{"compound": "CaZn3O4", "space_group": "Cm, no. 8", "system": "oxygen interstitial", "method": "r²SCAN with HSE06 band edges", "remark": "further charges may be stable", "emission width at 300 K (electron capture at charge +1) [eV]": 0.73}
{"compound": "Ba3In2P4", "space_group": "C2/c", "system": "interstitial In", "method": "r²SCAN+rVV10 with HSE06 band edges", "remark": "further charges may be stable", "emission width at 300 K (electron capture at charge +3) [eV]": 0.30}
{"compound": "SrMg2N2", "space_group": "P-3m1", "system": "interstitial N", "method": "r²SCAN with HSE06 band edges", "emission width at 300 K (hole capture at charge -1) [eV]": 0.60}
{"compound": "α-quartz SiO2", "system": "boron substitutional on silicon", "method": "HSE06", "remark": "further charges may be stable", "emission width at 300 K (electron capture at charge 0) [eV]": 0.98}
{"compound": "columbite-type ZnV2O6", "system": "fluorine substitutional on oxygen, Wyckoff position 8d at (0.25, 0.36, 0.4)", "method": "r²SCAN with HSE06 band edges", "remark": "further charges may be stable", "emission width at 300 K (hole capture at charge 0) [eV]": 0.52}
{"compound": "MgAl2SiN4", "space_group": "I-42m, no. 121", "system": "silicon vacancy", "method": "r²SCAN with HSE06 band edges", "remark": "further charges may be stable", "emission width at 300 K (electron capture at charge +2) [eV]": 0.60}
{"compound": "MgGeO3", "space_group": "Pbca", "system": "Sb on Ge's site, site 8c at 0.04 0.73 0.65", "method": "r²SCAN with HSE06 band edges", "emission width at 300 K (hole capture at charge 0) [eV]": 0.79}
{"compound": "Ca2V2O7", "space_group": "C2/m", "system": "F on O's site, site 4i at 0.39 0 0.71", "method": "r²SCAN with HSE06 band edges", "remark": "further charges may be stable", "emission width at 300 K (hole capture at charge 0) [eV]": 0.71}